Computed values

When Te on the As sublattice at the Ga-terminated core of the Frank partial dislocation of vacancy character in gallium arsenide GaAs [F4̄3m] (b = 1/3⟨111⟩, line direction ⟨110⟩, stacking fault on (111), lowest-energy core structure found, one defect per 16.0 Å of dislocation line) is calculated with r2SCAN meta-GGA (remark: this method missed its lab check in Si; includes the potential of a charged line, which depends on the cell), the E_b to the dislocation (E_b > 0 attractive), E_F − E_VBM = 0.09 eV is 0.40 eV and the E_b to the dislocation (E_b > 0 attractive), E_F − E_VBM = 0.85 eV is 0.40 eV. We ran dielectric-dependent r2SCAN hybrid on r2SCAN geometries on sulfur on the carbon sublattice at the C-core 30° Shockley partial dislocation in C1 Si1 [F4̄3m] (Burgers vector 1/6⟨112⟩, line along ⟨110⟩, glide plane (111), core structure: glide set, with its core atoms paired along the line, one defect per 12.3 Å of line) (remark: the same calculation in r2SCAN missed its lab check in Si) and found that its segregation energy from the bulk (charge state +2) to the dislocation core (charge state +1), Fermi level at mid-gap, sign chosen so that positive means attraction is 1.33 eV. When perfect 60° dislocation with an interstitial Al at its core, in Si [Fd3̄m] (Burgers vector 1/2⟨110⟩, line along ⟨110⟩, glide plane (111), core structure: glide set, with a 5/7 ring and its core atoms paired along the line, one defect per 15.4 Å of line) is calculated with r2SCAN meta-GGA (remark: this method missed its lab check), the E_b to the dislocation (E_b > 0 attractive), E_F − E_VBM = 0.21 eV is 1.38 eV and the E_b to the dislocation (E_b > 0 attractive), E_F − E_VBM = 0.34 eV is 1.38 eV.